Computed values

formula & system & theory & remark & result \\
\hline
glassy HfSiO4 & reaction Si-O + NH3 → Si-NH2 + H-O of one molecule with one Si-O bond, at one 1.59 Å bond picked for a low product, with the attacked Si bonded to 4 O, and the leaving O to 1 Si and 1 Hf at an angle of 103° to the bond, in the product & r²SCAN+rVV10 & a learned potential made the glass; other bonds change too & net charge on the attacked Si by Bader partitioning 3.21 e; Bader charge q(O) of the leaving atom -1.30 e; atoms-in-molecules (AIM) net charge of the molecule's nitrogen -1.63 e; Bader charge q(H) of the transferred atom 0.63 e \\
Si28B6P4O75 model of BPSG with three B and two P for every 14 Si & reaction Si-O + H2S → Si-SH + H-O of one molecule with one Si-O bond, at one 1.66 Å bond picked for a low transition state, with the attacked Si bonded to 4 O, and the leaving O to 1 P and 1 Si at an angle of 123° to the bond, in the product & r²SCAN+rVV10 & the glass is a bond-switching model; other bonds change too & net charge on the attacked Si by Bader partitioning 3.12 e; Bader charge q(O) of the leaving atom -1.45 e; atoms-in-molecules (AIM) net charge of the molecule's sulfur -0.70 e; Bader charge q(H) of the transferred atom 0.68 e \\
glassy SiO_x at x = 1.75 (Si40O70 structural model) & reaction Si-Si + HCl → Si-Cl + H-Si of one molecule with one Si-Si bond, reactants, molecule in place by a typical 2.38 Å Si–Si bond, attacked Si bonded to 3 O and 1 Si, the Si that leaves bonded to 3 O and 1 Si at 107°, 108° and 118° to the bond & r²SCAN+rVV10 & the glass is a bond-switching model & net charge on the attacked Si by Bader partitioning 2.46 e; Bader charge q(Si) of the leaving atom 2.53 e; atoms-in-molecules (AIM) net charge of the molecule's chlorine -0.33 e; Bader charge q(H) of the transferred atom 0.33 e \\
amorphous Y2Si2O7 & reaction Si-O + NH3 → Si-NH2 + H-O of one molecule with one Si-O bond, at one 1.61 Å bond picked for a low transition state, with the attacked Si bonded to 4 O, and the leaving O to 1 Si and 2 Y at angles of 88° and 141° to the bond, in the product & r²SCAN+rVV10 & a learned potential made the glass; other bonds change too; the attacked bond doesn't fully break & net charge on the attacked Si by Bader partitioning 3.20 e; Bader charge q(O) of the leaving atom -1.45 e; atoms-in-molecules (AIM) net charge of the molecule's nitrogen -1.55 e; Bader charge q(H) of the transferred atom 0.65 e \\
hydrogenated amorphous silicon carbide (a-SiC:H, 42 at.% H, Si40C44H60 cell) & reaction Si-Si + CH3OH → Si-OCH3 + H-Si of one molecule with one Si-Si bond, transition state, at a typical 2.38 Å Si–Si bond, attacked Si bonded to 3 C and 1 Si, leaving Si to 3 C and 1 Si at 97°, 109° and 115° to the bond & r²SCAN+rVV10 & the glass is a bond-switching model; other bonds change too & net charge on the attacked Si by Bader partitioning 2.42 e; Bader charge q(Si) of the leaving atom 1.84 e; atoms-in-molecules (AIM) net charge of the molecule's oxygen -1.32 e; Bader charge q(H) of the transferred atom 0.17 e \\
Si-rich a-SiN:H with 13 at.% H (Si52N56H16 model) & reaction Si-H + HCl → Si-Cl + H2 of one molecule with one Si-H bond, at one 1.48 Å bond picked for a low transition state, with the attacked Si bonded to 1 H and 3 N, and the leaving H to 1 Si, with the molecule beside it, before it reacts & r²SCAN+rVV10 & the glass is a bond-switching model & net charge on the attacked Si by Bader partitioning 2.99 e; Bader charge q(H) of the leaving atom -0.67 e; atoms-in-molecules (AIM) net charge of the molecule's chlorine -0.43 e; Bader charge q(H) of the transferred atom 0.35 e \\
glassy TiSi2O6 & reaction Si-O + H2O → Si-OH + H-O of one molecule with one Si-O bond, at one typical 1.61 Å bond of the attacked SiO4 unit, leaving O shared by 2 Si with a bond angle of 155°, molecule adjacent prior to reaction & r²SCAN+rVV10 & a learned potential made the glass; other bonds change too & net charge on the attacked Si by Bader partitioning 3.26 e; Bader charge q(O) of the leaving atom -1.64 e; atoms-in-molecules (AIM) net charge of the molecule's oxygen -1.27 e; Bader charge q(H) of the transferred atom 0.64 e \\
OSG network (SiCOH) of composition Si22C22O33H66 with as many CH3 groups as silicon atoms & reaction Si-CH3 + CH3OH → Si-OCH3 + CH4 of one molecule with one Si-CH3 bond, one representative 1.86 Å Si–C bond, first shell of attacked Si: 2 O + 2 C, of leaving C: 3 H + 1 Si at 110°, 111° and 112° from the bond, values for the reacted structure & r²SCAN+rVV10 & the glass is a bond-switching model & net charge on the attacked Si by Bader partitioning 3.14 e; atoms-in-molecules (AIM) net charge of the molecule's oxygen -1.40 e \\